Calculated properties

crystal  space group  case  theory  remark  result
silicon-I  -  nearest-neighbor Te_Si–Sb_Si pair, net spin 0 μB at charge +1 and 1 μB at charge 0  DD-r²SCAN  it has rearranged away from the named sites; depends on the cell's size  charge-state transition level (+1/0) referenced to the VBM 1.00 eV; donor ionization energy (+1/0) 0.15 eV
amorphous In-Ga-Zn oxide (In:Ga:Zn = 2:1:2)  -  O atom (bonded to 1 In, 1 Ga and 1 Zn at 1.85 to 2.06 Å), defect-free, quenched sample 5  LAK on r²SCAN geometries  such values missed their lab check; a learned potential made the glass  ¹⁷O quadrupole coupling constant (C_Q) 3.65 MHz
the reactant complex of the gas-phase protolysis ZrCl4 + CH3SH → Zr(CH3S)Cl3 + HCl  -  singlet  r²SCAN-D4//ωB97X-D3(BJ)  not checked against measurements  enthalpy minus the summed enthalpies of the isolated reactants, all at 298 K -54.2 kJ mol⁻¹
hydroxylated α-Al2O3(0001) surface with 15.3 bridging OH groups per nm²  -  band of the Al-O stretch of OH bonded to two Al (mixed with the antisymmetric Si-C stretch of CH3 bonded to Si; 2 modes per cell) at the reacting site before the step O-H* + O-SiMe2(NMe2)* → (O)2SiMe2* + HNMe2 (earlier: SiMe2(NMe2)2 binds at O-H and loses NMe2 as HNMe2), 1.4 nm² cell  r²SCAN+rVV10  such values missed their lab check in r2SCAN+rVV10  harmonic freq. (intensity-weighted avg.) 663 cm-1
hydroxylated hexagonal La2O3(0001) (10.0 OH/nm²)  -  surface O atom (bonded to 2 La, and to Hf of the adsorbate; 0.2 Å below the adsorbate-free surface's top heavy atom) beside the adsorbed product of the step O-H* + Hf(NEtMe)4 → O-Hf(NEtMe)3* + HNEtMe, coverage 0.83 per nm²  r²SCAN on r²SCAN+rVV10 geometries  one of several forms of this termination; the surface is metastable, as it has a lower form; the product may have lower forms  ground-state q_Bader(O) -1.30 e
the reaction Ru(Me-amd)2(CO)2* → Ru(Me-amd)2(CO)* + CO* on Ru(10-15) precovered with 11.8 H per nm²  -  1.69 nm² cell, Me-amd: N,N'-dimethylacetamidinate  optB88-vdW//rev-vdW-DF2  the same calculation in rev-vdW-DF2 missed its lab check on clean surfaces' barriers; an adsorbed state may be short-lived; DFT didn't follow the whole path  ETS − EIS, with the adsorbed reactant as initial state 0.45 eV
reaction Al(CH3)3* → Al(CH3)2* + CH3* on Al/Ni-terminated NiAl(110) precovered with 3.0 Me-amd per nm²  -  1.64 nm² cell, Me-amd: N,N'-dimethylacetamidinate  rev-vdW-DF2  this method puts whole depositions too far uphill  ΔEr (each adsorbed species calculated separately) -0.07 eV
amorphous oxide of Ga and Zn in the atomic ratio 1:1  -  O atom (bonded to 2 Ga and 1 Zn; 2.99 Å from the defect) at an O vacancy holding two H (charge +2; as one H on metal and a hydroxyl; the missing O was bonded to 2 Ga and 1 Zn; nearest metals Ga at 1.7 Å, Ga at 1.9 Å, Zn at 2.3 Å, Zn at 2.7 Å and Ga at 3.4 Å)  LAK on r²SCAN geometries  such values missed their lab check; a learned potential made the glass  ¹⁷O quadrupole coupling constant (C_Q) 5.57 MHz
SiH2Cl adsorbed on a silicon-terminated TaSi2(10-12) slab precovered with 7.9 bromine atoms per nm²  -  1.53 nm² cell  optB88-vdW//rev-vdW-DF2  the same calculation in rev-vdW-DF2 missed its lab check on clean surfaces; the surface itself rearranges; the layer rearranges into a higher form than its reference, and a lower one may exist; an adsorbed state may be short-lived; the layer has a lower arrangement that the search missed; may include a further rebuilding of the surface  formation energy relative to SiH4(g), HCl(g) and H2(g) -0.70 eV; change in E_ads with respect to the pristine surface (positive = less strongly bound) 0.88 eV
Zn_6 cluster on the clean distorted cubic TaN(100) surface  -  unreacted with the surface  r²SCAN+rVV10  this method missed its lab check; a larger cell may hold a lower, longer shape; the slab's magnetism may be an artefact; a soft, vacancy-free slab, unlike the real crystal  E(heaped or upright) − E(flat-lying) 0.55 eV
O vacancy near the interface of orthorhombic Hf0.5Zr0.5O2(100) on amorphous Al2O3  -  5.1 Å into the amorphous Al2O3 from interface 2, at a site bonded to 3 Al  HISS  one site in one model; a lower structure may be missing; the same calculation in HSE06 missed its lab check  (+2/0) charge transition level above the VBM of orthorhombic Hf0.5Zr0.5O2 4.02 eV
4H-silicon carbide  -  nearest-neighbor Sc_Si–P_C pair, 4H polytype, charge 0, on the C site with 4 Si at 1.89 Å and the Si site with 4 C at 1.88 to 1.89 Å, atom: P with 3 Si at 2.14 Å and 1 Sc at 2.43 Å, part of the defect  r2SCAN meta-GGA  -  P Bader charge q (ground state) -1.89 e
amorphous Ga-Zn oxide (Ga:Zn = 2:1)  -  H atom (of a hydroxyl; nearest O at 0.992 and 1.65 Å; its O has Zn at 1.89 Å (which has 4 O), Zn at 1.89 Å (4 O)) at interstitial H (charge +1; as a hydroxyl; nearest metals Zn at 2.3 Å, Ga at 2.4 Å, Zn at 2.5 Å, Ga at 2.7 Å and Ga at 3.2 Å)  r2SCAN meta-GGA  such values missed their lab check, which had only other elements; a learned potential made the glass; includes a lasting rearrangement of the glass  nuclear quadrupole coupling constant C_Q of ²H 0.208 MHz; EFG tensor asymmetry 0.09
surface reaction H2O2_ads → OOH_ads + H_ads on Mo(110) with 10.7 × 10¹⁴ cm⁻² of preadsorbed O  -  1.12 nm² cell  optB88-vdW//rev-vdW-DF2  the same calculation in rev-vdW-DF2 missed its lab check on clean surfaces' barriers; the layer rearranges into a lower form than its reference; a bond is so stretched that an adsorbate may be little more than its pieces; a pose with a barely broken bond is lower; includes a transfer of charge that depends on the cell, and is probably overstated; an adsorbed state may be short-lived; the layer has a lower arrangement that the search missed; only an estimate, as no saddle converged  reverse activation energy relative to the separately adsorbed products 2.09 eV
bare rutile SnO2(110)  -  ordered monolayer of the phosphonic acid C11H26NO3P (R-PO(OH)2 → RPO3H* + H*, R = 11-aminoundecyl, H* on a surface anion), 2.33 molecules per nm², 1 per cell  rev-vdW-DF2  this kind of calculation missed its lab check; sensitive to the slab's thickness; protons moved, so the layer isn't quite the equation's product  d_SAM (top uncoated-surface atom to top adsorbate atom, excl. H) 8.2 Å
amorphous In-Ga-Zn oxide (In:Ga:Zn = 1:4:1)  -  Ga atom (bonded to 4 O; 2.75 Å from the defect) at interstitial H (charge -1; as H on metal; nearest metals Zn at 1.6 Å, Ga at 1.8 Å, Ga at 2.4 Å, Ga at 2.8 Å and Ga at 2.9 Å)  HSE06 on r²SCAN geometries  such values missed their lab check; a learned potential made the glass; usually not the lowest form at this charge; includes a lasting rearrangement of the glass  nuclear quadrupole coupling constant C_Q of ⁷¹Ga 23.4 MHz
HCOOH* → COOH* + H* on acac-precovered Ir(211) (1.6 acac/nm²)  -  1.82 nm² cell, acac: acetylacetonate  RPBE//rev-vdW-DF2  the layer has a lower arrangement that the search missed; counts from the reactant's rearranged layer; the top may be too high, as its layer is in a higher form than the reactant's; the search may have missed a lower arrangement of the layer; any barrier to entering the layer is left out  transition-state energy relative to the gas-phase reactant 0.01 eV
HZO  Pc, #7  nearest-neighbor Ti_Hf–Mg_Hf pair, polar orthorhombic phase, Hf and Zr in alternate (001) planes, charge -2, atom: Ti with 7 O at 1.80 to 2.46 Å, part of the defect  r2SCAN meta-GGA  -  Ti Bader charge q (ground state) 2.29 e
HfO2  Pca21  N on O's site, on the O site with 4 Hf neighbours at a mean 2.18 Å, net spin 0 μB at charge +5 and 1 μB at charge +4, in a metastable form at charge +5  HSE06 hybrid DFT  it has rearranged away from the named sites; one charge is never the lowest (negative U); an unsure charge correction; a lower structure may be missing  ΔQ (+5/+4) 3.29 amu^½ Å; maximum atomic displacement between charge states +5 and +4 0.18 Å
surface-hydroxylated m-ZrO2(-111) (4.5 OH_br/nm²)  -  surface Zr atom (bonded to 6 O, and to C of the adsorbate; 1.6 Å below the adsorbate-free surface's top heavy atom) beside intact adsorbed Ru(EtCp)2, coverage 0.75 per nm²  r²SCAN+rVV10  -  shortest Zr-O bond distance 2.00 Å; longest Zr-O bond distance 2.32 Å; Zr–C bond length to the adsorbate 2.89 Å
Nd-doped monoclinic HfO2 (P21/c) with Nd on 6.25% of cation sites and charge-compensating vacancies on 1.56% of O sites  -  clamped to the polar phase's (001) plane at -2% biaxial strain, in its own lowest orientation, one quasi-random Hf30Nd2O63 cell  DFT (PBEsol)  not checked against measurements  relative energy with respect to the ferroelectric Pca2_1 film -26.0 meV per formula unit
wurtzite gallium nitride  -  nearest-neighbor Fe_Ga–Cd_Ga pair, charge -1, spin 5/2, about Cs symmetry  HSE06 hybrid DFT  -  total spin population on the Cd atoms 0.01 electrons; total spin population on the Fe atoms 4.11 electrons; total spin population on the Ga atoms 0.10 electrons; total spin population on the N atoms 0.77 electrons
copper dialuminide  I4/mcm, #140  ruthenium atoms randomly occupying copper lattice sites, 11.9 per 100 lattice sites, or 36% of the Cu sites  DFT (PBEsol)  -  atomic RMSD from ideal lattice sites 0.12 Å; greatest principal strain in any simulation cell with respect to the perfect crystal of equal volume, uncertain by ≤2 points 2.5 %
Cu  Fm-3m  solute Ge on the (111) surface, unreconstructed, with the A step (close-packed, with a square microfacet), on the vicinal (557) surface with terraces 12.4 Å wide, one Ge per 7.6 Å of step, relative to Ge in place of a top-layer Cu atom in the terrace's middle  RPBE on rescaled PBEsol geometries  not checked against measurements; sensitive to the k-mesh  E_site (solute replacing Cu at the step edge) -0.11 eV; E_site (solute replacing top-layer Cu at the step foot) 0.21 eV; site energy of the solute adsorbed at the step, with a bulk reservoir for the extra copper atom 0.10 eV; site energy as a terrace adatom (extra Cu atom referenced to the bulk) 0.80 eV
cleavage of the Sn–O bond of the tin silicate cluster model Sn(OH)3-OSi(OH)3 by HF2⁻ in water  -  3 further explicit waters, etchant at 1 mol/L, a path on which the metal first binds the new group  ωB97M-V/SMD//B3LYP-D4  this method missed its lab check; the metal has fewer neighbors than in many solids, so may react far more easily than its film; the metal may hold too few waters; ωB97M-V's barriers on metals are below measured ones; forms with a further bridge, which can be much lower, were left out  gas-phase ΔEel part of the activation Gibbs energy at 25 °C 28.2 kJ mol⁻¹; implicit solvation contribution to the free energy barrier at 25 °C 26.6 kJ mol⁻¹; ΔZPE‡ at 25 °C -5.5 kJ mol⁻¹; thermal enthalpy correction to ΔG‡ (excluding ZPE) at 25 °C 1.7 kJ mol⁻¹; ΔG‡ − ΔH‡ at 25 °C (entropic term, −TΔS‡) -5.0 kJ mol⁻¹
Ge(100)-(2×1), with one SH and one H on each dimer, and every SH on the same side of the row  -  band of the S-H stretch of SH bonded to Ge (one mode per cell) at the reacting site before the step S-H* + HfCl4 → S-HfCl3* + HCl, 1.3 nm² cell  r²SCAN+rVV10  not checked against measurements  IIR per cell (E ⊥ surface) 0.0 km/mol
uncovered (111) face of platinum  -  surface Pt atom (bonded to 9 Pt, and to Al of the adsorbate; 0.1 Å above the adsorbate-free surface's top heavy atom; one of 2 alike) beside the adsorbed product of the step AlCl3 → AlCl2* + Cl*, coverage 0.94 per nm²  r²SCAN ΔSCF on r²SCAN+rVV10 geometries  its lab check passed, but had no case like this; the program warned about the relaxation's electronic state; the product may have lower forms  Pt 4f7/2 core-level binding energy relative to EF (calibrated against one experimental peak) 71.16 eV; XPS chemical shift of Pt 4f7/2 from the substrate component 0.10 eV; Pt 4f7/2 core-level shift excluding final-state screening, relative to the same line of the substrate -0.27 eV; Pt 4f7/2 XPS shift due to final-state effects, measured from the substrate's own peak 0.37 eV
the gas-phase dissociative electron attachment e⁻ + WCl5(OSiMe3) → WCl5 + OSiMe3⁻  -  -  ωB97M-V//ωB97X-D3(BJ)  not checked against measurements; far from the other functionals  minimum energy thermochemically required for the reaction at 0 K 0.47 eV
a-C:H (36 at.% H, C96H54)  -  reaction C=C + HCl → C(Cl)-CH of one molecule with one C=C bond, at one 1.34 Å bond picked for a low transition state, with the attacked C bonded to 3 C, and the double bond's other C to 1 H and 2 C at angles of 110° and 126° to the bond  PBE0-D3(BJ) on r²SCAN+rVV10 geometries  not checked against measurements; the glass is a bond-switching model  pre-reactive complex energy relative to the separated reactants (free molecule and empty glass) -0.29 eV
α-quartz germanium dioxide  P3121, #152  point defect Ni_i, in the growth that favours it most, with chemical potentials relative to the elements of -0.22 eV for Ni  r²SCAN with HSE06 band edges  a lower state may be missing; an unsure finite-size correction; not checked against measurements  ΔEf(q = +3) with the Fermi energy at the VBM -4.95 eV; ΔEf(q = +2) with the Fermi energy at the VBM -4.83 eV; defect formation enthalpy with the Fermi energy at midgap 0.66 eV
the reaction HfF3* → HfF2* + F* on Si-terminated HfSi(210) (axes b < c < a)  -  -  RPBE//rev-vdW-DF2  this method puts whole depositions too far uphill  ΔEr (each adsorbed species calculated separately) 0.82 eV
β-Ga2O3  C2/m  Li on Ga's site, charge 0, spin 1, on the Ga site with 4 O at a mean 1.84 Å, about C1 symmetry, nucleus: O with 2 Ga at 1.89 to 2.01 Å and 1 Li at 1.94 Å, 2.98 Å from the atom with the most spin  HSE06 hybrid DFT  -  spin-up minus spin-down p occupation in the atom's PAW sphere 0.675 electrons